Calculated properties

According to MS-PBEl, a neutral molybdenum-on-tellurium antisite defect (Mo_{Te}) (site 1 of 2) in ZrMo3S6Te2 in P3m1 (36 atoms/cell) has a density of electronic states g(E) within roughly 0.4 eV on either side of the Fermi level of 0.366 states/eV per atom. According to r2SCAN, ZrCuSn in P6_3mc has a volume of 18.8 A^3/atom. At the PBEsol level, a palladium substitutional on gold (Pd_{Au}) (next to 2 In, 4 Mg and 3 Y) in Mg2Y3Au3In in Cm (1/9 substitution) shows a density of electronic states g(E) within roughly 0.4 eV on either side of the Fermi level of 0.687 states/eV per atom. At the r2SCAN+SOC level, Y2Au3Al4Sn in P-4m2 shows a density of electronic states g(E) within roughly 0.4 eV on either side of the Fermi level of 0.289 states/eV per atom. According to HSE06, the (001) surface of MnSe2O5 in C2/c (thickness t = 5.1 Å) has a computed energy gap of 4.14 eV. According to HSEsol, the (010) surface of iron(II) niobate in C2/m (thickness t = 7.5 Å) has a valence band maximum below the vacuum level of 5.48 eV. According to PBEsol, Zr4CoNi in Cmme has a computed energy gap of 0.00 eV. At the HSE06 level, the (110) surface of MgAuBiTe3 in P2_1/m (thickness t = 7.8 Å) (remark: doubtful: it includes the strain energy of another functional's geometry) shows a surface energy γ of 0.04 J m⁻². According to r2SCAN+D3(BJ), the (10-10) surface of Mg2Pd3Sn in P-3m1 (11.7 Å film) has a surface energy γ of 1.55 J m⁻². According to GAM, the (001) surface of cadmium hexafluorozirconate in Fm-3m (thickness t = 12.7 Å) has a valence band maximum below the vacuum level of 9.59 eV. At the r2SCAN level, the (100) surface of SrCu3Ge2 in C2/m (thickness t = 7.1 Å) shows a surface energy γ of 1.06 J m⁻². At the r2SCAN+SOC level, a neutral chromium-on-silicon antisite defect (Cr_{Si}) in chromium disilicide in Fddd (36 atoms/cell) (remark: doubtful) shows a total magnetic moment per cell of 2.001 μB, a largest local spin magnetic moment μ_spin of 2.574 μB and a largest orbital moment magnitude on any atom of 0.011 μB.